compound  symmetry  system  theory  remark  result
CdI2-type silicon disulfide  -  two-dimensional crystal, 3-layer slab  rVV10  -  electron affinity 5.27 eV
titanium tin oxide Ti2SnO6  P-31m  (10-11) slab, 12.4 Å thick film  HISS+SOC  -  ionization energy 9.11 eV
zirconium aluminum tin antimonide Zr10AlSnSb4  C2  neutral interstitial Sb (Sb_{i}), 32-atom host supercell, chemical potentials taken from the elemental phases  PET-OMAD-S (machine-learned potential)  -  defect formation energy 3.03 eV
niobium vanadium nitride Nb3VN4  P3m1  neutral Nb vacancy (Vac_{Nb}) (site 3 of 3), 32-atom host supercell, chemical potentials taken from the elemental phases  r2SCAN+SOC  -  defect formation energy 3.09 eV
intermetallic SrMg2Ir2  I4/mmm  (100) slab, 6.5 Å thick film  N12  -  surface energy 1.34 J/m2
NpSb  Fm-3m  (001) surface, 18.4 Å film  DFT-PBEsol  -  mean distance to the nearest neighbour 3.037 Å; distance between the film's outermost nuclei 15.71 Å; shortest distance between two atoms 2.986 Å
ordered PtS0.5Te1.5  C2/m  -  HSE06+D3(BJ)  doubtful: it includes the strain energy of another functional's geometry  energy of formation -0.38 eV/atom
WC-type molybdenum monocarbide  -  Pd incorporated on the Mo sublattice (Pd_{Mo}), sublattice concentration 1/18  DFT-HSE06  -  density of states within about 0.4 eV of the Fermi level 0.203 states/eV per atom